Formula  Space group  System  Functional  Result
GaPdNb  I4mm, no. 107  -  DFT (r2SCAN)  ab-plane ρ × λ 11.80 10⁻¹⁶ Ω m²; ρλ product along [001] 23.92 10⁻¹⁶ Ω m²
Al₃Ir₂Rh  P4/mmm, no. 123  -  DFT (PBEsol)  ab-plane ρ × λ 20.19 10⁻¹⁶ Ω m²; ρλ product along [001] 25.63 10⁻¹⁶ Ω m²; Poisson's ratio (Hill) 0.285; polycrystalline longitudinal sound velocity 5.761 km s⁻¹; transverse elastic wave velocity in the polycrystal 3.159 km s⁻¹; Debye temperature ΘD from the average sound velocity 442.9 K
ZrPd2Ag  I4/mmm  -  DFT (r2SCAN)  ab-plane ρ × λ 14.29 10⁻¹⁶ Ω m²; ρλ product along [001] 15.16 10⁻¹⁶ Ω m²
niobium(II) sulfide  P6̄m2, no. 187  -  DFT (r2SCAN)  ab-plane ρ × λ 9.557 10⁻¹⁶ Ω m²; ρλ product along [001] 6.188 10⁻¹⁶ Ω m²
Ti5In  P4/mmm  -  DFT (PBEsol)  ab-plane ρ × λ 8.979 10⁻¹⁶ Ω m²; ρλ product along [001] 74.02 10⁻¹⁶ Ω m²; Poisson's ratio (Hill) 0.342
In₂ZnMgSr  I4̄m2, no. 119  -  DFT (PBEsol)  ab-plane ρ × λ 14.64 10⁻¹⁶ Ω m²; ρλ product along [001] 12.73 10⁻¹⁶ Ω m²; Poisson's ratio (Hill) 0.319; polycrystalline longitudinal sound velocity 3.533 km s⁻¹; transverse elastic wave velocity in the polycrystal 1.821 km s⁻¹; Debye temperature ΘD from the average sound velocity 206.9 K
α-titanium  -  -  DFT (PBEsol)  ab-plane ρ × λ 12.26 10⁻¹⁶ Ω m²; ρλ product along [001] 9.705 10⁻¹⁶ Ω m²
CuIrAg  P4/nmm, no. 129  -  DFT (PBEsol)  ab-plane ρ × λ 5.940 10⁻¹⁶ Ω m²; ρλ product along [001] 21.43 10⁻¹⁶ Ω m²; Poisson's ratio (Hill) 0.359; polycrystalline longitudinal sound velocity 4.435 km s⁻¹; transverse elastic wave velocity in the polycrystal 2.079 km s⁻¹; Debye temperature ΘD from the average sound velocity 289.2 K
AlZr₂Ti  I4/mmm, no. 139  in the unit cell of ScZr₂Al  DFT (PBEsol)  ab-plane ρ × λ 10.30 10⁻¹⁶ Ω m²; ρλ product along [001] 23.73 10⁻¹⁶ Ω m²
CuPdBa₂  R3m, no. 160  -  DFT (r2SCAN)  ab-plane ρ × λ 16.79 10⁻¹⁶ Ω m²; ρλ product along [001] 22.30 10⁻¹⁶ Ω m²
TiIn3  I4/mmm  -  DFT (r2SCAN)  ab-plane ρ × λ 17.04 10⁻¹⁶ Ω m²; ρλ product along [001] 18.12 10⁻¹⁶ Ω m²
AgPdN₂  R3̄m, no. 166  in the unit cell of PdAgO₂  DFT (PBEsol)  ab-plane ρ × λ 9.563 10⁻¹⁶ Ω m²; ρλ product along [001] 10.93 10⁻¹⁶ Ω m²
PtRh₂MgB  P4/mmm, no. 123  -  DFT (PBEsol)  ab-plane ρ × λ 9.863 10⁻¹⁶ Ω m²; ρλ product along [001] 12.66 10⁻¹⁶ Ω m²; Poisson's ratio (Hill) 0.298; polycrystalline longitudinal sound velocity 5.515 km s⁻¹; transverse elastic wave velocity in the polycrystal 2.961 km s⁻¹; Debye temperature ΘD from the average sound velocity 412.2 K
RhAuSn2  P-3m1  on the lattice of NiAuSn2  DFT (r2SCAN)  ab-plane ρ × λ 7.953 10⁻¹⁶ Ω m²; ρλ product along [001] 17.33 10⁻¹⁶ Ω m²
Cu₄IrRh  P4/mmm, no. 123  -  DFT (PBEsol)  ab-plane ρ × λ 5.658 10⁻¹⁶ Ω m²; ρλ product along [001] 15.47 10⁻¹⁶ Ω m²; Poisson's ratio (Hill) 0.358; polycrystalline longitudinal sound velocity 4.935 km s⁻¹; transverse elastic wave velocity in the polycrystal 2.321 km s⁻¹; Debye temperature ΘD from the average sound velocity 337.1 K
Ti₂Hf₃Sc  P6̄2m, no. 189  -  DFT (PBEsol)  ab-plane ρ × λ 17.18 10⁻¹⁶ Ω m²; ρλ product along [001] 27.81 10⁻¹⁶ Ω m²; Poisson's ratio (Hill) 0.275; polycrystalline longitudinal sound velocity 4.345 km s⁻¹; transverse elastic wave velocity in the polycrystal 2.421 km s⁻¹; Debye temperature ΘD from the average sound velocity 294.8 K
Cu  R-3m  -  DFT (r2SCAN)  ab-plane ρ × λ 6.712 10⁻¹⁶ Ω m²; ρλ product along [001] 7.099 10⁻¹⁶ Ω m²; E − E_fcc 3.83 meV atom⁻¹
CuRu₂Mo₃  P4/mmm, no. 123  -  DFT (PBEsol)  ab-plane ρ × λ 4.303 10⁻¹⁶ Ω m²; ρλ product along [001] 13.24 10⁻¹⁶ Ω m²; Poisson's ratio (Hill) 0.312; polycrystalline longitudinal sound velocity 6.193 km s⁻¹; transverse elastic wave velocity in the polycrystal 3.235 km s⁻¹; Debye temperature ΘD from the average sound velocity 446.4 K
ZrSi2  P6/mmm  -  DFT (PBEsol)  ab-plane ρ × λ 8.031 10⁻¹⁶ Ω m²; ρλ product along [001] 7.710 10⁻¹⁶ Ω m²; ΔE (vs. Cmcm phase) 367.3 meV atom⁻¹
Sc₂MgO  R3m, no. 160  -  DFT (r2SCAN)  ab-plane ρ × λ 10.81 10⁻¹⁶ Ω m²; ρλ product along [001] 22.62 10⁻¹⁶ Ω m²
ZnAgYLa  P4mm, no. 99  -  DFT (r2SCAN)  ab-plane ρ × λ 14.21 10⁻¹⁶ Ω m²; ρλ product along [001] 20.51 10⁻¹⁶ Ω m²
Rh₂RuZrB  P4/mmm, no. 123  -  DFT (PBEsol)  ab-plane ρ × λ 15.96 10⁻¹⁶ Ω m²; ρλ product along [001] 9.194 10⁻¹⁶ Ω m²; Poisson's ratio (Hill) 0.286; polycrystalline longitudinal sound velocity 6.427 km s⁻¹; transverse elastic wave velocity in the polycrystal 3.521 km s⁻¹; Debye temperature ΘD from the average sound velocity 489.4 K
ZnHfTi₂  I4/mmm, no. 139  in the unit cell of Ti₂NbZn  DFT (PBEsol)  ab-plane ρ × λ 20.55 10⁻¹⁶ Ω m²; ρλ product along [001] 24.15 10⁻¹⁶ Ω m²
body-centered cubic columbium  -  uniaxial strain ε = -0.75% along [001]  BLYP  ab-plane ρ × λ 4.029 10⁻¹⁶ Ω m²; ρλ product along [001] 3.968 10⁻¹⁶ Ω m²; energy difference ΔE with respect to the unstrained lattice 0.516 meV atom⁻¹; σ (uniaxial, tension positive) -0.909 GPa
AlAuMo  I4mm, no. 107  -  DFT (r2SCAN)  ab-plane ρ × λ 10.80 10⁻¹⁶ Ω m²; ρλ product along [001] 29.52 10⁻¹⁶ Ω m²
RuPtGa2  P4/mmm  -  DFT (r2SCAN)  ab-plane ρ × λ 16.30 10⁻¹⁶ Ω m²; ρλ product along [001] 15.14 10⁻¹⁶ Ω m²
Ti2TaAl3  P-3m1  -  DFT (PBEsol)  ab-plane ρ × λ 17.24 10⁻¹⁶ Ω m²; ρλ product along [001] 14.10 10⁻¹⁶ Ω m²; Poisson's ratio (Hill) 0.295; polycrystalline longitudinal sound velocity 5.798 km s⁻¹; transverse elastic wave velocity in the polycrystal 3.123 km s⁻¹; Debye temperature ΘD from the average sound velocity 411.7 K
Ta  Im-3m  -0.5% biaxial strain in the (111) plane  DFT (r2SCAN)  ab-plane ρ × λ 4.333 10⁻¹⁶ Ω m²; ρλ product along [001] 4.295 10⁻¹⁶ Ω m²; energy difference ΔE with respect to the unstrained lattice 0.712 meV atom⁻¹; direction-averaged in-plane stress σip (positive for tension) -1.421 GPa
Ca2CdIn  P4/mmm  -  DFT (r2SCAN)  ab-plane ρ × λ 12.61 10⁻¹⁶ Ω m²; ρλ product along [001] 17.70 10⁻¹⁶ Ω m²
TiHfIr2  P4/mmm  -  DFT (r2SCAN)  ab-plane ρ × λ 13.46 10⁻¹⁶ Ω m²; ρλ product along [001] 9.063 10⁻¹⁶ Ω m²
PtRu  P6̄m2, no. 187  -  DFT (r2SCAN)  ab-plane ρ × λ 5.360 10⁻¹⁶ Ω m²; ρλ product along [001] 5.225 10⁻¹⁶ Ω m²
ZnAu₂LaGe  I4̄m2, no. 119  -  DFT (PBEsol)  ab-plane ρ × λ 12.33 10⁻¹⁶ Ω m²; ρλ product along [001] 24.03 10⁻¹⁶ Ω m²; Poisson's ratio (Hill) 0.385; polycrystalline longitudinal sound velocity 3.577 km s⁻¹; transverse elastic wave velocity in the polycrystal 1.547 km s⁻¹; Debye temperature ΘD from the average sound velocity 190.2 K